PBEsol on HSE06 geometries run on aluminum nitride, defect pair of Zn at the Al position and Mg at the Al position (Zn_Al–Mg_Al), charge +1, spin 3/2, about C1 symmetry, nucleus: N with 3 Al at 1.88 to 1.92 Å and 1 Zn at 2.02 Å, 6.11 Å from the atom with the most spin (remark: the ground state is unsure) finished: isotropic hyperfine parameter A_iso of ¹⁴N = 2.69 MHz, ¹⁴N anisotropic hyperfine constant b (A∥ = a + 2b) = 4.37 MHz, ¹⁴N quadrupole coupling constant e²qQ/h = 2.76 MHz, Voronoi atomic spin population ρ = 0.307 electrons